reaction Al(N(CH3)2)(dmap)* → Al(N(CH3)2)* + dmap* on Al/Cu-terminated η2-CuAl(001) (axes b < c < a), dmap: 1-dimethylamino-2-propoxide
functional: harmonic transition-state theory on optB88-vdW//rev-vdW-DF2
remark: the same calculation in rev-vdW-DF2 missed its lab check on barriers
log10 of the forward rate constant in s⁻¹ (200 °C): -4.7
log10 of the forward rate constant in s⁻¹ (300 °C): -1.3
log10 of the forward rate constant in s⁻¹ (400 °C): 1.0
log10 of the backward rate constant in s⁻¹ (300 °C, per site at unit coverages): 1.5

NiCl₂(ad) + Al(N(CH₃)₂)3(ad) → NiCl(ad) + Al(N(CH₃)₂)3Cl(ad) on NiAl(100) (Al-terminated)
functional: harmonic transition-state theory on RPBE//rev-vdW-DF2
remark: close to its periodic image, so may depend on the cell's size
log10 of the forward rate constant in s⁻¹ (200 °C, per site at unit coverages): -0.5
log10 of the forward rate constant in s⁻¹ (300 °C, per site at unit coverages): 1.7
log10 of the forward rate constant in s⁻¹ (400 °C, per site at unit coverages): 3.2
log10 of the backward rate constant in s⁻¹ (300 °C, per site at unit coverages): 7.4

Al(CH₃)₃* → Al(CH₃)₂* + CH₃* step on Al-terminated Al₃Ti(110) already holding 3.6 N(CH₃)₂* per nm², slab area 1.4 × 10⁻¹⁴ cm² per cell
functional: harmonic transition-state theory on r²SCAN+rVV10//rev-vdW-DF2
remark: the same calculation in rev-vdW-DF2 missed its lab check on clean surfaces' barriers; an adsorbed state may be short-lived; it may split as it lands; the layer rearranges into a higher form than its reference, and a lower one may exist; the barrier may be far too high, as the top wasn't joined to the reactant; no saddle, as the path falls straight to the products; further bonds break past the saddle
log10 of the forward rate constant in s⁻¹ (200 °C): -0.1
log10 of the forward rate constant in s⁻¹ (300 °C): 1.7
log10 of the forward rate constant in s⁻¹ (400 °C): 2.9

elementary step CH₂CHCH₂* + * → CH₂CCH₂* + H* on Pt(111)
functional: harmonic transition-state theory on r²SCAN+rVV10//rev-vdW-DF2
remark: the same calculation in rev-vdW-DF2 missed its lab check on barriers
log10 of the forward rate constant in s⁻¹ (200 °C): 7.3
log10 of the forward rate constant in s⁻¹ (300 °C): 8.3
log10 of the forward rate constant in s⁻¹ (400 °C): 9.1
log10 of the backward rate constant in s⁻¹ (300 °C, per site at unit coverages): 7.2

reaction Ir(MeCp)(cod)* → Ir(MeCp)* + cod* on Ir(211) precovered with 7.7 NH per nm², 1.82 nm² cell, cod: 1,5-cyclooctadiene
functional: harmonic transition-state theory on r²SCAN+rVV10//rev-vdW-DF2
remark: the same calculation in rev-vdW-DF2 missed its lab check on clean surfaces' barriers; DFT didn't follow the whole path; may be too fast, as any rise to the separated fragments isn't counted
log10 of the forward rate constant in s⁻¹ (200 °C): -2.7
log10 of the forward rate constant in s⁻¹ (300 °C): 0.2
log10 of the forward rate constant in s⁻¹ (400 °C): 2.2
log10 of the reaction probability per collision from the gas (300 °C, if the layer doesn't block it): -7.0

Al(CH₃O)(CH₃)(ads) → Al(CH₃O)(ads) + CH₃(ads) on Al-terminated ZrAl3-type ZrAl₃(110)
functional: harmonic transition-state theory on RPBE//rev-vdW-DF2
log10 of the forward rate constant in s⁻¹ (200 °C): 4.1
log10 of the forward rate constant in s⁻¹ (300 °C): 5.7
log10 of the forward rate constant in s⁻¹ (400 °C): 6.8
log10 of the backward rate constant in s⁻¹ (300 °C, per site at unit coverages): 12.4

the reaction HfH(cyclo[CCHCHCHCH])(NH)* → HfH(cyclo[CCHCHCHCH])* + NH* on Hf/N-terminated HfN(100)
functional: harmonic transition-state theory on r²SCAN+rVV10//rev-vdW-DF2
remark: the same calculation in rev-vdW-DF2 missed its lab check on barriers
log10 of the forward rate constant in s⁻¹ (200 °C): -10.8
log10 of the forward rate constant in s⁻¹ (300 °C): -6.8
log10 of the forward rate constant in s⁻¹ (400 °C): -3.9
log10 of the backward rate constant in s⁻¹ (300 °C, per site at unit coverages): 9.9

splitting of surface-bound WCl₆ into adsorbed WCl₅ and one chlorine adatom on the silicon-terminated (112) face of tetragonal WSi₂ precovered with 7.2 hydrogen atoms per square nanometer, slab area 1.24 × 10⁻¹⁴ cm² per cell
functional: harmonic transition-state theory on optB88-vdW//rev-vdW-DF2
remark: the same calculation in rev-vdW-DF2 missed its lab check on clean surfaces' barriers; the layer rearranges into a higher form than its reference, and a lower one may exist; a ligand has nearly left the adsorbed molecule; no saddle, and the path may rise further; may be too fast, as any rise to the separated fragments isn't counted
log10 of the forward rate constant in s⁻¹ (200 °C): 10.3
log10 of the forward rate constant in s⁻¹ (300 °C): 10.7
log10 of the forward rate constant in s⁻¹ (400 °C): 11.0